Crystal  Space group  Method  Result
Hf₂Ni₃Cu₂  #12  r2SCAN meta-GGA  Cu quadrupolar coupling magnitude 12.7 MHz; maximum copper nuclear quadrupole resonance (NQR) frequency 6.55 MHz
HfTaN  #129  r2SCAN meta-GGA  N quadrupolar coupling magnitude 1.00 MHz; maximum nitrogen nuclear quadrupole resonance (NQR) frequency 0.752 MHz
Nd₂Ni₂Al  #71  r2SCAN meta-GGA  Al quadrupolar coupling magnitude 5.70 MHz; maximum aluminum nuclear quadrupole resonance (NQR) frequency 1.59 MHz
BaCu2GaAl2  Cmcm  r2SCAN meta-GGA  Cu quadrupolar coupling magnitude 8.83 MHz; maximum copper nuclear quadrupole resonance (NQR) frequency 4.63 MHz; EFG Vzz (Ga) -3.88 ×10²¹ V/m²; Ga quadrupolar asymmetry parameter ηQ 0.35; Ga quadrupolar coupling magnitude 16.0 MHz; maximum gallium nuclear quadrupole resonance (NQR) frequency 8.18 MHz